Formula; Symmetry; System; Method; Result
Ca2C3; Pnnm, No. 58; -; GGA-PBEsol; "transverse speed of sound in a polycrystal 2.341 km/s; elastic Debye temperature 309.5 K"
ordered TaW0.5Mo0.5; Fm-3m, No. 225; neutral W on the Ta site, 32-atom cell, from the pure elements; GGA-PBEsol; defect formation energy 0.00 eV